{"formula": "ordered Zr0.5Hf0.5C", "sg": "P-6m2, no. 187", "xc": "PBEsol", "bulk modulus K [GPa]": 243}